{"formula": "4H-carborundum", "case": "Mg_{Si}-Fᵢ associate, on the quasi-cubic site of Si, net spin 1 μB at charge 0 and 0 μB at charge -1", "xc": "HISS", "offset ΔQ of the potential energy curve minima for charge states 0 and -1 [amu^½ Å]": 2.38, "maximum ionic displacement between the 0 and -1 charge states [Å]": 0.48}